At the HSE06+D3(BJ) level, C$_{2}$F$_{4}$S$_{2}$ (P2$_{1}$/c, no. 14) (remark: doubtful: it relaxed to a cell whose proportions differ from the given one's by over 8%) shows a formation energy of -1.0 eV per atom.

According to r²SCAN+rVV10, weberite O$_{7}$Sb$_{2}$Sr$_{2}$ has a formation energy of -2.4 eV per atom.